DFT results

Al<sub>3</sub>ZnIr<sub>4</sub> in Pmmm
functional: r²SCAN
formation enthalpy: -0.88 eV atom⁻¹